Computed values

compound, space group, system, method, remark, axial hyperfine parameter b of ⁹¹Zr (defined by A∥ = a + 2b) [MHz]
m-ZrO2, -, "V_{O}–Nb_{Zr} center, charge 0, spin 1/2, on the O site with 4 Zr at a mean 2.21 Å, about C1 symmetry, nucleus: Zr with 6 O at 2.03 to 2.31 Å, 3.35 Å from the atom with the most spin", DD-PBE0 on HSE06 geometries, hardly checked against measurements for such a metal; the isotropic part lacks core polarization, 1.55
ordered Hf0.5Zr0.5O2, "Pc, no. 7", "V_{Hf}–W_{Hf} center, polar orthorhombic phase, Hf and Zr in alternate (001) planes, charge -1, spin 1/2, about C1 symmetry, nucleus: Zr with 7 O at 2.03 to 2.30 Å, 4.17 Å from the atom with the most spin", hybrid DFT (HSE06), this charge is never the stable one; the isotropic part lacks core polarization, -2.79
zircon (ZrSiO4), -, "P_{Si}–F_{O} center, charge -1, spin 1/2, about C1 symmetry, nucleus: Zr with 7 O at 2.14 to 2.33 Å and 1 F at 2.18 Å, with the most spin", hybrid DFT (HSE06), "hardly checked against measurements for such a metal; this charge is never the stable one; the orbital term is left out, and may be large; the isotropic part lacks core polarization", 11.9